Calculated properties

Within r²SCAN, Hf2NbFe (space group Cmcm) (remark: the magnetic order is undecided) is found to have a magnetization M of 0.00 μB per atom.
Zn7Fe22O40 (space group P1) was studied in r2SCAN+U, where its calculated Eg (direct) equals 2.14 eV.
trigonal Bi1 Li1 S2 (space group #164) was studied in HSE, where its calculated energy band gap equals 2.08 eV.
Within r²SCAN, the (02-21) facet of rhombohedral Bi1 K1 O6 Os1 Sc1 (space group #146) (remark: may be polar) is found to have a surface energy per unit area of 1.03 J/m^2.
MgBeAl4Si2N8 (space group Pm) was studied in r²SCAN, where its E_f equals -1.48 eV/atom.
Within r²SCAN, tetragonal B2 O2 Os5 Ta1 Th2 (space group #139) is found to have an E_f of -1.26 eV/atom.
Within r2SCAN+rVV10, monoclinic Au2 Ir2 Te5 (space group #11) is found to have an E_f of -0.21 eV/atom.
tetragonal Fe3 In1 Rh4 (space group #139) was studied in r²SCAN, where its E_f equals -0.28 eV/atom.
monoclinic O6 Ru1 V2 (space group #14) was studied in r2SCAN+U (remark: the magnetic order is undecided), where its magnetization M equals 0.22 μB per atom.
trigonal Co2 Fe1 Ni1 (space group #164) was studied in r²SCAN, where its atomic volume equals 11.1 Å^3/atom.
triclinic Bi4 O7 (space group #2) was studied in G0W0 from r2SCAN (with r2SCAN's spin-orbit coupling added), where its calculated lowest direct energy gap at the G0W0 level including spin–orbit interaction equals 2.50 eV and its calculated G₀W₀+SOC gap difference Eg(direct) − Eg(fundamental) equals 0.15 eV.
Within HSE, triclinic In4(C4H10S)F12·H2O (space group #1) is found to have a calculated energy band gap of 3.84 eV.
Within r²SCAN, tetragonal Pt1 Sn3 Ta2 (space group #139) is found to have an E_f of -0.08 eV/atom.
Within r2SCAN+rVV10, the (110) facet of orthorhombic Li6 N1 Sb1 (space group #67) is found to have a surface energy per unit area of 0.51 J/m^2.
tetragonal Cd1 N2 Ti1 (space group #141) was studied in r²SCAN, where its atomic volume equals 11.5 Å^3/atom.
Mo5O14F2 (space group Cm) was studied in r2SCAN+rVV10, where its E_f equals -2.15 eV/atom.
Ni3Mo7O20 (space group Cmmm) was studied in r2SCAN+U, where its calculated energy band gap equals 0.75 eV.
orthorhombic Cl7 Fe2 Fr1 (space group #62) was studied in r2SCAN+U, where its magnetization M equals 0.00 μB per atom.
MgB2O4 (space group P21/c) was studied in diffusion Monte Carlo on cohesion (with LDA's fixed nodes, against r2SCAN), where its diffusion Monte Carlo correction to the cohesive energy equals -0.06 eV/atom.
Within r²SCAN, orthorhombic Ag2 Ni1 Zr1 (space group #63) is found to have an E_f of -0.15 eV/atom.
monoclinic Bi1 O7 Os1 W1 (space group #4) was studied in HSE (remark: the magnetic order is undecided), where its largest atomic magnetic moment equals 0.29 Bohr magnetons and its spontaneous magnetization equals 0.00 T.
Within r²SCAN, cubic Co8 Fe7 Sn1 (space group #221) is found to have a magnetization M of 2.20 μB per atom.
Within r²SCAN, LaCr3 (space group R-3m) is found to have an atomic volume of 20.8 Å^3/atom.
Within HSE06 fit to orders, rhombohedral Fe6 Ni3 O15 Te1 (space group #161) (transition: Néel) is found to have a MFA antiferromagnetic ordering temperature T_N by total-energy mapping with the HSE06 hybrid functional of 889 K, a Curie–Weiss temperature ΘCW from a spin-model fit to HSE06 energies of magnetic orders of -791 K, a magnon bandwidth from HSE06 energy mapping of 106 meV and a spin-wave velocity (HSE06, total-energy mapping) of 22.6 km s⁻¹.